Simulation summary

gas-phase reaction ZrF4 + H2S → ZrF3(SH) + HF | CCSD(T)//PBE0-D3(BJ) (remark: not checked against measurements) | heat of reaction at 298 K (ΔH, negative if exothermic) 89.6 kJ mol⁻¹
(2×2)-O_hcp/Ru(0001) at θ_O = 0.25, C atom (in C7H9Ru; bonded to 3 H and C) of the adsorbed product of the step Ru(EtCp)2 → Ru(EtCp)* + EtCp*, coverage 0.99 per nm² | RPBE ΔSCF on r²SCAN+rVV10 geometries (remark: its lab check passed, but had no case like this; the product may have lower forms) | C 1s core-level binding energy (CLBE, Fermi-level reference, aligned to one measured peak) 284.95 eV
reaction Ir(MeCp)(chd)* → Ir(cyclo[C(CH2)CHCHCHCH])(chd)* + H* on Ir(111) precovered with 3.7 NH per nm², 1.61 nm² cell, chd: 1,3-cyclohexadiene | rev-vdW-DF2 (remark: this method missed its lab check on clean surfaces' barriers; the search may have missed a lower arrangement of the layer) | activation energy from the adsorbed reactant 1.11 eV
step in which adsorbed CH2C(CH2)O and adsorbed O react to give adsorbed CH2C(CH)O and adsorbed OH on Cu(111) | harmonic transition-state theory on RPBE//rev-vdW-DF2 | base-10 logarithm of the per-site forward rate constant in s⁻¹ at 200 °C and unit coverages 0.7 | base-10 logarithm of the per-site forward rate constant in s⁻¹ at 300 °C and unit coverages 2.9 | base-10 logarithm of the per-site forward rate constant in s⁻¹ at 400 °C and unit coverages 4.4 | log10 of the reverse reaction rate per site in s⁻¹ at unit coverages and 300 °C 7.5
non-crystalline SiO2 with 4.1 surface OH groups per square nanometer, reaction O-H* + HfCpCl3 → O-Hf(C5H5)Cl2* + HCl (HfCpCl3 = trichloro(cyclopentadienyl)hafnium) at a full inhibitor layer of bis(dimethylamino)dimethylsilane (bound by SiMe2(NMe2)2 + H* → SiC4H12N* + C2H7N; 2.1 per nm²), 1.45 nm² cell | ωB97M-V//r²SCAN+rVV10 (remark: not checked against measurements; one patch of a glass that a learned potential made; the slab has a lower form) | apparent activation energy relative to the separated reactants 0.14 eV | transition-state energy relative to the adsorbed state 1.01 eV | shift of the transition-state energy by the inhibitor, inhibited less uninhibited surface, each at its best site 0.48 eV | adsorbed-product state energy with respect to the isolated reactants 0.07 eV | reaction energy from the separated reactants to the separated products 0.21 eV
P–Se pair (neutral atoms, isolated), lowest electronic state found, relative to the separate atoms | scalar-relativistic LDA (remark: not checked against measurements) | V(r = 1.1 Å) 56.50 eV | V(r = 1.2 Å) 35.26 eV | V(r = 1.3 Å) 20.58 eV | V(r = 1.4 Å) 10.65 eV | V(r = 1.5 Å) 4.116 eV | V(r = 1.6 Å) -0.060 eV
LuNiGa in #62, r2SCAN structure, axes b < a < c | HSE06 | specific Sharvin conductance, (111) plane 0.537 ×10¹⁵ S/m²
clean NiSi(010) surface (indexed in Pnma with b as the shortest axis), F atom (bonded to C) of intact adsorbed CF, coverage 0.89 per nm² | PBEsol ΔSCF on r²SCAN+rVV10 geometries (remark: not checked against measurements; the thin slab distorts; the surface is metastable, as it has a lower form; a bond of the surface opens) | chemical shift of the fluorine 1s binding energy relative to fluorine bonded to hydrogen in HF vapour, corrected by adding the work function of the adsorbate-free surface -4.46 eV
wurtzite GaN with Sc on 25% of the cation sites, (0001) film at -3% biaxial strain, one quasi-random Ga36Sc12N48 cell | r2SCAN (remark: not checked against measurements) | squared thickness-mode coupling factor k_t² 1.2 %
the first transition state in the aqueous cleavage of the Si-N bond of Si(NH2)2F-N(SiH3)2 (a cluster model of silicon nitride) by water, 3 further explicit waters, in pure water, associative path; at this point: Si-O forms | ωB97M-V/SMD//B3LYP-D4 | Wiberg bond index (WBI) for the Si-N bond to the departing group 0.73 | central Si atomic charge (IAO) 1.82 e | q_IAO(leaving N) -1.34 e | Wiberg index for the partially formed Si-O bond 0.15
amorphous Ga-Zn oxide (Ga:Zn = 1:5), O atom (neighbours Zn at 1.89 Å (which has 4 O), Zn at 1.89 Å (3 O), Zn at 1.91 Å (4 O); 3.76 Å from the defect) at an O vacancy (charge +1; the missing O was bonded to 4 Zn; nearest metals Zn at 1.6 Å, Zn at 2.1 Å, Zn at 2.7 Å, Zn at 2.7 Å and Ga at 3.2 Å) | r2SCAN (remark: a learned potential made the glass; this form is never the stable one in HSE06) | spin-up minus spin-down s-electron count in the atomic PAW sphere 0.003 electrons | p contribution to the atom's net spin in its projector augmented-wave (PAW) sphere 0.038 electrons
gas-phase dissociative ionization e⁻ + AlMe2(SiH3) → AlMe(SiH3)⁺ + CH3 + 2 e⁻ | r²SCAN-D4//ωB97X-D3(BJ) (remark: not checked against measurements) | thermochemical threshold at 0 K 9.51 eV